First-principles data

Compound	Symmetry	Theory	Result
copper iron sulfide (CuFe$_{2}$S$_{4}$)	R3m	r2SCAN	modulus of rigidity (G) 53.3 GPa; Young's modulus E 137 GPa; Poisson's ratio 0.29; calculated density 4.63 g/cc; incompressibility K 107 GPa; A^U 0.06
titanium niobium nitride (Ti$_{4}$NbN$_{2}$)	R$\bar{3}$m	r2SCAN	free-carrier plasma energy without interband screening 3.18 eV; lowest bare plasma energy over all polarisations 1.78 eV; lowest plasmon frequency 17.06 eV; solar absorptance of an opaque sample 43 %; luminous transmittance T$_{lum}$ for a 10 nm thin film 24 %; energy width ΔE of the hyperbolic window 0.00 eV
La5As4Br	I4/m	r²SCAN+rVV10	n(As 4p) per atom summed over filled states 3.8; occupied As 4p band centre relative to E$_{F}$ -2.57 eV; n(Br 4p) per atom summed over filled states 5.1; occupied Br 4p band centre relative to E$_{F}$ -6.50 eV
SrRhIr$_{2}$Ga$_{4}$ intermetallic	R$\bar{3}$m	r2SCAN	D(E$_{F}$) with spin-orbit interaction 0.42 per eV per atom